Crystal, System, Theory, Remark, "O 1s binding energy shift in the initial-state approximation, relative to the O mean in the pristine film [eV]", "O 1s binding energy shift in the initial-state approximation, relative to the same atom without the defect [eV]"
amorphous In-Ga-Zn oxide (In:Ga:Zn = 2:1:2), "O atom (bonded to 2 In and 1 Zn; 2.85 Å from the defect) at an O vacancy holding one H (charge -1; as H on metal; the missing O was bonded to 3 In and 1 Zn; nearest metals In at 1.8 Å, In at 2.2 Å, Zn at 2.2 Å, In at 2.3 Å and Zn at 3.7 Å)", r2SCAN, "not checked against measurements; a learned potential made the glass; it may ionize in a larger cell; metals trap two of the electrons, and in HSE06 such forms are almost never as stable as charge +1; without the cell's charged background, about 0.2 eV higher per unit of positive charge; with the core hole its sign may differ", -0.23, -0.06
amorphous 10:1:1 indium-gallium-zinc oxide, "O atom (bonded to 4 In; 2.28 Å from the defect) at an O vacancy (charge +2; the missing O was bonded to 4 In; nearest metals In at 2.2 Å, In at 2.4 Å, In at 2.7 Å, In at 2.8 Å and In at 3.5 Å)", r2SCAN, "not checked against measurements; a learned potential made the glass; without the cell's charged background, about 0.2 eV higher per unit of positive charge; with the core hole its sign may differ", -0.03, 0.52
a-In-Ga-O (cation ratio In:Ga = 2:1), "O atom (bonded to 3 In and 1 Ga; 2.79 Å from the defect) at an O vacancy holding one H (charge -1; as H on metal; the missing O was bonded to 2 In and 2 Ga; nearest metals In at 1.9 Å, Ga at 2.1 Å, In at 2.2 Å, Ga at 2.3 Å and Ga at 3.4 Å)", r2SCAN, "not checked against measurements; a learned potential made the glass; it may ionize in a larger cell; metals trap two of the electrons, and in HSE06 such forms are almost never as stable as charge +1; includes a lasting rearrangement of the glass; without the cell's charged background, about 0.2 eV higher per unit of positive charge; with the core hole its sign may differ", 0.47, -0.04
a-Ga-Zn-O (cation ratio Ga:Zn = 1:5), "O atom (bonded to 4 Zn; 3.65 Å from the defect) at interstitial H (charge +1; as a hydroxyl; nearest metals Ga at 2.4 Å, Zn at 2.4 Å, Zn at 2.5 Å, Ga at 2.6 Å and Zn at 2.7 Å)", r2SCAN, "not checked against measurements; a learned potential made the glass; without the cell's charged background, about 0.2 eV higher per unit of positive charge; with the core hole its sign may differ", -0.48, -0.04
a-Ga-Zn-O (cation ratio Ga:Zn = 5:1), "O atom (bonded to 2 Ga and 1 Zn; 3.65 Å from the defect) at an O vacancy (charge +2; the missing O was bonded to 2 Ga and 2 Zn; nearest metals Ga at 2.2 Å, Ga at 2.4 Å, Zn at 2.5 Å, Zn at 2.8 Å and Ga at 3.4 Å)", r2SCAN, "not checked against measurements; a learned potential made the glass; without the cell's charged background, about 0.2 eV higher per unit of positive charge; with the core hole its sign may differ", 0.15, 0.25
a-In-Zn-O (cation ratio In:Zn = 1:5), "O atom (bonded to 1 In and 3 Zn; to 1 In and 2 Zn without the defect; 3.12 Å from the defect) at an O vacancy (charge 0; the missing O was bonded to 1 In and 3 Zn; nearest metals Zn at 1.7 Å, In at 1.8 Å, Zn at 2.1 Å, Zn at 2.2 Å and Zn at 3.2 Å)", r2SCAN, not checked against measurements; a learned potential made the glass; includes a lasting rearrangement of the glass; with the core hole its sign may differ, -0.14, 0.06
a-In-Zn-O (cation ratio In:Zn = 1:2), "O atom (bonded to 1 In and 3 Zn; 2.95 Å from the defect) at an O vacancy (charge 0; the missing O was bonded to 1 In and 2 Zn; nearest metals Zn at 1.6 Å, Zn at 1.6 Å, In at 1.9 Å, Zn at 3.3 Å and Zn at 3.4 Å)", r2SCAN, not checked against measurements; a learned potential made the glass; with the core hole its sign may differ, 0.27, 0.04
a-In-Zn-O (cation ratio In:Zn = 1:3), "O atom (bonded to 1 In and 2 Zn; 3.81 Å from the defect) at two interstitial H from a split H2 (charge 0; as one H on metal and a hydroxyl; the metals nearest to either H are Zn at 1.6 Å, Zn at 2.3 Å, Zn at 2.4 Å, Zn at 2.4 Å and Zn at 2.6 Å)", r2SCAN, not checked against measurements; a learned potential made the glass; with the core hole its sign may differ, -0.19, 0.09
amorphous Ga-Zn oxide (Ga:Zn = 2:1), "O atom (bonded to 2 Ga and 1 Zn; 3.38 Å from the defect) at interstitial H (charge -1; as H on metal; nearest metals Ga at 1.5 Å, Ga at 3.3 Å, Zn at 3.3 Å, Ga at 3.3 Å and Ga at 3.4 Å)", r2SCAN, "not checked against measurements; a learned potential made the glass; usually not the lowest form at this charge; includes a lasting rearrangement of the glass; without the cell's charged background, about 0.2 eV higher per unit of positive charge; with the core hole its sign may differ", 0.32, -0.02
amorphous 1:3:6 indium-gallium-zinc oxide, "O atom (bonded to 1 In, 1 Ga and 2 Zn; 2.40 Å from the defect) at interstitial H (charge -1; as a hydroxyl; nearest metals Zn at 2.4 Å, In at 2.6 Å, Ga at 2.6 Å, Ga at 2.6 Å and Zn at 2.7 Å)", r2SCAN, "not checked against measurements; a learned potential made the glass; metals trap two of the electrons, and in HSE06 such forms are almost never as stable as charge +1; without the cell's charged background, about 0.2 eV higher per unit of positive charge; with the core hole its sign may differ", 0.04, -0.37
amorphous 4:1:1 indium-gallium-zinc oxide, "O atom (bonded to 2 In and 1 Ga; 3.36 Å from the defect) at an O vacancy (charge 0; the missing O was bonded to 2 In, 1 Ga and 1 Zn; nearest metals Zn at 1.7 Å, Ga at 2.0 Å, In at 2.4 Å, In at 2.6 Å and Ga at 3.2 Å)", r2SCAN, not checked against measurements; a learned potential made the glass; with the core hole its sign may differ, 0.15, 0.23
amorphous In-Ga-Zn oxide (In:Ga:Zn = 1:2:1), "O atom (bonded to 3 Ga; 2.62 Å from the defect) at an O vacancy (charge +2; the missing O was bonded to 1 In, 1 Ga and 1 Zn; nearest metals Zn at 2.5 Å, In at 2.8 Å, Ga at 2.9 Å, Ga at 3.2 Å and Zn at 3.3 Å)", r2SCAN, "not checked against measurements; a learned potential made the glass; without the cell's charged background, about 0.2 eV higher per unit of positive charge; with the core hole its sign may differ", 0.90, 0.24